Calculated properties

bare W(110), H2O adsorbed on a full inhibitor layer of ethanethiol (bound by EtSH → C2H5S* + ½ H2; 6.1 per nm²), 1.48 nm² cell by transition-state theory on r2SCAN+rVV10 (remark: this method missed its lab check on layers' densities and losses) -> activation energy for molecular desorption from the Arrhenius equation at 250 °C 0.01 eV, log₁₀ of the Arrhenius prefactor for desorption of the intact molecule, in s⁻¹, at 250 °C 12.6, lg(k_des/s⁻¹), molecular desorption, T = 150 °C 12.4, lg(k_des/s⁻¹), molecular desorption, T = 250 °C 12.5, lg(k_des/s⁻¹), molecular desorption, T = 350 °C 12.5, lg(k_des/s⁻¹), molecular desorption, T = 450 °C 12.5
bare c-TaN(100) (distorted), (cyclopentadienyl)tris(dimethylamido)hafnium adsorbed, in-plane cell area 1.54 nm² by transition-state theory on r2SCAN+rVV10 (remark: not checked against measurements; a structure isn't fully relaxed; includes a rearrangement of the surface; the ideal slab's distortion is peculiar to this cell) -> activation energy for molecular desorption from the Arrhenius equation at 250 °C 3.69 eV, log₁₀ of the Arrhenius prefactor for desorption of the intact molecule, in s⁻¹, at 250 °C 23.6, lg(k_des/s⁻¹), molecular desorption, T = 150 °C -20.4, lg(k_des/s⁻¹), molecular desorption, T = 250 °C -12.0, lg(k_des/s⁻¹), molecular desorption, T = 350 °C -6.3, lg(k_des/s⁻¹), molecular desorption, T = 450 °C -2.2
amorphous HfO₂ with 6.7 OH/nm², ZrCl4 adsorbed on a full inhibitor layer of butanethiol (bound by BuSH + OH* → C4H9S* + H2O; 3.3 per nm²), in-plane cell area 1.19 nm² by transition-state theory on ωB97M-V//r2SCAN+rVV10 (remark: not checked against measurements; one patch of a glass that a learned potential made; with estimated vibrations) -> activation energy for molecular desorption from the Arrhenius equation at 250 °C 1.74 eV, lg(k_des/s⁻¹), molecular desorption, T = 150 °C -1.7, lg(k_des/s⁻¹), molecular desorption, T = 250 °C 2.3, lg(k_des/s⁻¹), molecular desorption, T = 350 °C 5.0
amorphous SiO2 with 4.1 OH per nm², bis(ethylcyclopentadienyl)ruthenium adsorbed on a full inhibitor layer of (tert-butyl)(dimethylamino)dimethylsilane (bound by SiMe2(tBu)(NMe2) + H* → SiC6H15* + C2H7N; 2.1 per nm²), less one molecule per cell,, 1.45 nm² cell by transition-state theory on ωB97M-V//r2SCAN+rVV10 (remark: not checked against measurements; one patch of a glass that a learned potential made; the slab has a lower form; with estimated vibrations) -> activation energy for molecular desorption from the Arrhenius equation at 250 °C 0.94 eV, lg(k_des/s⁻¹), molecular desorption, T = 150 °C 7.0, lg(k_des/s⁻¹), molecular desorption, T = 250 °C 9.1, lg(k_des/s⁻¹), molecular desorption, T = 350 °C 10.6